First-principles data

monoclinic ZrO2 (space group P2_1/c), niobium–magnesium complex (NbZr–MgZr), charge -1
functional: r²SCAN
q_Bader(O) for one atom 3.0 Å from the defect center: -1.33 e
q_Bader(O) for one atom 3.2 Å from the defect center: -1.32 e
q_Bader(O) for one atom 3.6 Å from the defect center: -1.32 e
q_Bader(O) for one atom 3.9 Å from the defect center: -1.35 e
mean QTAIM charge q(O) of 2 atoms 4.1 Å from the centre of the defect: -1.36 e
q_Bader(Zr) for one atom 4.3 Å from the defect center: 2.65 e

isolated Co atom adsorbed on the basal plane of single-layer 1T-PtS2
functional: transition-state theory on r2SCAN+rVV10
remark: this method missed its lab check on barriers; may depend on the cell and k-mesh; assumes that the spin changes freely along the path
single-path hopping rate in the most favourable direction at 25 °C: 1.3e+09 s⁻¹
single-path hopping rate in the most favourable direction at 100 °C: 6.9e+09 s⁻¹
single-path hopping rate in the most favourable direction at 250 °C: 4.5e+10 s⁻¹
single-path hopping rate in the most favourable direction at 400 °C: 1.3e+11 s⁻¹

AlN, vanadium-on-aluminum substitution, net spin 1 μB at charge +1 and 2 μB at charge 0
functional: DD-r2SCAN
remark: such values missed their lab check
emission FWHM at 0 K for electron capture in charge state +1: 0.67 eV
photoluminescence linewidth at 0 K for recombination of a valence-band hole with the defect in charge state 0: 0.64 eV

β2 phase of the otherwise clean GaAs(001)-(2×4) surface, reaction PH3(g) + Cl* → PH2* + HCl(g) (exchange with a surface group; the molecule's H atom bonds to the surface group's Cl atom, and the rest of the molecule stays on the surface) at a surface Ga atom at the trench's edge, a neighbouring As bears H, 2.55 nm² cell
functional: rev-vdW-DF2//r2SCAN+rVV10
remark: not checked against measurements; a higher saddle may lie on the way; the barrier may be largely the molecule's release from another site; the path ends above the lowest product, and the step's own rise may be far lower
overall barrier height, largest energy difference between any state and a later, higher one, counting desorption: 1.96 eV